| compound | system | functional | remark | result |
|---|---|---|---|---|
| the reaction CHCN* → CH* + CN* on Hf/N-terminated HfN(100) | - | RPBE//rev-vdW-DF2 | not checked against measurements | ΔEr (each adsorbed species calculated separately) 1.48 eV |
| H loss from cyclic CH2CH2CH2CH2CH* to cyclic CH2CH2CH2CHCH* and adsorbed H on Al-terminated NiAl(100) | - | optB88-vdW//rev-vdW-DF2 | not checked against measurements | ΔEr (each adsorbed species calculated separately) -0.53 eV |
| H transfer from adsorbed CH3CH2OH to adsorbed acac, giving Hacac* + CH3CH2O*, on Pt(111) | Hacac: acetylacetone (enol), acac: acetylacetonate | RPBE//rev-vdW-DF2 | not checked against measurements | ΔEr (each adsorbed species calculated separately) 0.50 eV |
| reaction SiF4* → SiF3* + F* on Si-terminated MnP-type RhSi(011) (axes b < a < c) precovered with 15.2 Si per nm² | 1.58 nm² cell | rev-vdW-DF2 | not checked against measurements | ΔEr (each adsorbed species calculated separately) -0.72 eV |
| the reaction CHC(O)CHCO* → CC(O)CHCO* + H* on Rh(100) | - | rev-vdW-DF2 | not checked against measurements | ΔEr (each adsorbed species calculated separately) 0.04 eV |
| reaction Al(CH3CH(CH2)CH3)3Cl* + ZrCpCl2* → Al(CH3CH(CH2)CH3)2Cl* + Zr(CH3CH(CH2)CH3)CpCl2* on Al-terminated D023-ZrAl3(110) | - | rev-vdW-DF2 | this method puts whole depositions too far uphill | ΔEr (each adsorbed species calculated separately) 0.23 eV |
| amorphous Si3N4 surface terminated with 4.3 NH2 and 4.3 NH per nm² | etch step (*N)2(*NH)Si(NH2) + HF(g) + HF(g) → (*N)2SiF(NH2)···*NH2 + HF(g) (HF adding across the Si-N back bond (to *NH), with a second HF as the proton's relay), at the Si that starts bonded to N at 1.71, N at 1.71, N at 1.81 and N at 1.85 Å, 1.16 nm² cell | RPBE//r2SCAN+rVV10 | not checked against measurements; its edge-sharing tetrahedra may be unusually reactive; one patch of a glass that a learned potential made; one site of one small amorphous model; other bonds change too; the surface is metastable, as it has a lower form | ΔE_rxn with reactants and products at infinite separation -2.54 eV; reaction energy ΔEr (free reactants to adsorbed products, desorption excluded) -2.71 eV; desorption energy of the gas-phase product 0.17 eV |
| CH2CCHNCH2* → CH2CCHNCH* + H*, Al/Cu-terminated θ-CuAl2(101) | - | optB88-vdW//rev-vdW-DF2 | not checked against measurements | ΔEr (each adsorbed species calculated separately) 0.57 eV |
| reaction Hf(N(CH3)2)2(Cp)* → Hf(N(CH3)2)(Cp)* + N(CH3)2* on Si-terminated HfSi(210) (axes b < c < a) | - | rev-vdW-DF2 | this method puts whole depositions too far uphill | ΔEr (each adsorbed species calculated separately) 0.41 eV |
| formation of surface-bound Al(Me-amd) and N(CH3)2 species from adsorbed Al(N(CH3)2)(Me-amd) on the Al/Ru-terminated RuAl(110) facet | Me-amd: N,N'-dimethylacetamidinate | rev-vdW-DF2 | this method puts whole depositions too far uphill | ΔEr (each adsorbed species calculated separately) 0.47 eV |
| Ge(100)-(2×1), with one Br on each dimer atom | etch step (*Ge)2(*GeBr)GeBr + F(g) → (*Ge)2GeBrF + *GeBr• (F• breaking the Ge-Ge dimer bond), 1.28 nm² cell | HSE06-D3(BJ)//r2SCAN+rVV10 with a ωB97M-V cluster correction | not checked against measurements | reaction energy relative to the separated reactants -2.73 eV |
| the reaction SiH3Cl* → SiH2Cl* + H* on Si-terminated CoSi2(111) precovered with 0.7 iPr-dad per nm² | 1.49 nm² cell, iPr-dad: 1,4-diisopropyl-1,4-diazabutadiene | optB88-vdW//rev-vdW-DF2 | not checked against measurements | ΔEr (each adsorbed species calculated separately) -0.90 eV |